Computed values

crystal  space group  system  method  remark  result
Ir7Ni  C2/m  -  GFN1-xTB (tight binding)  -  bulk modulus 185 GPa
Pb2MgS2Se  P-3m1  +1% biaxial strain in the (0001) plane  SevenNet-l3i5 (machine-learned potential)  without LO-TO splitting  maximum zone-center phonon frequency (no LO-TO splitting) 233 cm-1
Zr2NiZnAl2  C2/m  -2% isotropic strain within the (001) plane  DFT (PBEsol)  -  average volume per atom 16.1 Å³/atom
Sr2TiRuO6  P4/mmm  -1.5% isotropic strain within the (001) plane  PET-OMat-S (machine-learned potential)  -  average volume per atom 12.1 Å³/atom